1. AlHf2VO8 [I-4], +3.6% biaxial strain in the (001) plane: PET-OMat-S (machine-learned potential) mean atomic volume 10.9 A^3/atom
2. Ge2VSbSe5 [P3m1, trigonal]: HSE03 net magnetization 0.22 μB per atom
3. PbZnTe2 [P63mc, hexagonal]: DFT (LDA) lowest ω_opt(Γ) (< 0 if imaginary) 19.04 1/cm
4. NbMo3S7Se [Pm, monoclinic]: r2SCAN+D3(BJ) cell parameter a 5.599 Å, lattice parameter b 3.232 Å, c 12.25 Å, ρ 5.127 g/cm^3, average nearest-neighbor distance 2.419 Å, conventional unit cell angle β 90.06 °
5. MoSi2-type AlAu2 [I4/mmm, tetragonal]: DFT-PBE (remark: without LO-TO splitting) highest optical phonon frequency at Γ 242 1/cm
6. Co2SnO5 [C2/c, monoclinic]: DFT-r2SCAN net magnetization 0.00 μB per atom
7. ZrSSe, sheet: DFT-PBE (remark: doubtful) electron affinity (EA) 5.58 eV
8. α-silicon nitride, (0001) in-plane biaxial strain of +3%, no out-of-plane cell relaxation: DFT-PBE avg. in-plane stress (+ = tension) 14.54 GPa
9. H2HfTeO6 [R-3]: GW (G0W0 from PBEsol) theoretical minimum direct band gap 4.914 eV
10. NiPdGeSi [Pm, monoclinic]: MACE-MPA-0 (machine-learned potential) (remark: without LO-TO splitting) highest optical phonon frequency at Γ 349 1/cm
11. rhombohedral BiAlO3 [R3c, rhombohedral]: WC theoretical band gap E_g 2.80 eV
12. FeNi2ZnAl2 [Pm], +2% uniaxial strain along [001]: DFT-PBE first-shell Al bond distance (max.) 2.983 Å, mean transverse strain ε_trans -0.567 %
13. Al3PAs2 [Imm2, orthorhombic]: DFT-PBE mean atomic volume 22.6 A^3/atom
14. ordered Cd0.25Hg0.25Zn0.5S [P3m1, trigonal], biaxial ε_∥ = +1%, (0001) plane: DFT-r2SCAN mean atomic volume 22.8 A^3/atom
15. Al5N2PAs2 [R3m, rhombohedral], [0001] axis strained uniaxially by -1.6%: DFT-PBE energy relative to the unstrained structure 2.444 meV per atom, applied uniaxial stress (σ > 0 for tension) -2.807 GPa
16. Pb2BiNbO6 [P4/mmm, tetragonal]: RPBE (remark: doubtful: it includes the strain energy of another functional's geometry) ΔH_f -1.39 eV atom⁻¹